* Sn2S3Te (P3m1), Ge substituting for Sn (next to 3 S and 3 Te), 1 in 8: LDA (remark: doubtful: it includes the strain energy of another functional's geometry) substitution energy 0.42 eV
* Ta4VMo (I4/mmm): N12 density of states within about 0.4 eV of the Fermi level 1.254 states/eV per atom, energy of mixing from Ta2Mo and Ta2V in the P4/mmm structure 2.673 meV/atom
* NiAs-type TiSe, substitutional Cu impurity at the Ti site (CuTi), 1 out of 18: HSE density of states within about 0.4 eV of the Fermi level 0.529 states/eV per atom
* Nb6FeSn intermetallic (#200), substitutional Sb impurity at the Sn site (SbSn), 1 out of 4: r²SCAN+rVV10 spin polarisation near the Fermi level 20.46 %, net spin moment of the cell 5.996 μB, largest spin moment on one atom 2.667 μB
* lithium hafnium chloride (Li2HfCl6) (#148), 2D sheet, 2-layer: rVV10 cleavage energy 0.24 J/m²
* Pt2In3 intermetallic (#164), substitutional Tl impurity at the In site (TlIn) (11-fold site), 1 out of 18: MS-PBEl (remark: doubtful: it includes the strain energy of another functional's geometry) substitution energy 0.95 eV
* Y3CTe (#63): GGA-PBEsol lowest optical phonon at the zone centre (negative if imaginary) 78.69 cm⁻¹
* NaBS2 (#167), substitutional Se impurity at the S site (SeS) (2-fold site), 1 out of 24: HSE lattice constant a 15.18 Å, lattice constant c 7.597 Å, mean distance from the doped site to its 2 nearest neighbours 1.954 Å, change in volume per atom 0.737 %
* rubidium tin antimonide (Rb2SnSb2) (#72): r²SCAN calculated widest gap near the Fermi level 0.826 eV, calculated gap between filled and empty levels 0.826 eV
* calcium nitride (Ca3N2) (#12), (100) surface, d_slab = 12.1 Å: HSE calculated smallest direct gap 1.255 eV [experiment: bulk Ca3N2 (α, anti-bixbyite, Ia-3): band gap = 1.55 eV]
* InCu3Au4Sn4 intermetallic (#12), (100) surface, d_slab = 6.6 Å: HSE (remark: doubtful) density of states within about 0.2 eV of the Fermi level 0.289 states/eV per atom
* Pt2Ni3Al5 intermetallic (#10), (110) surface, d_slab = 10.9 Å: r²SCAN mean distance to the nearest neighbour 2.443 Å, distance between the film's outermost nuclei 10.01 Å, shortest distance between two atoms 2.305 Å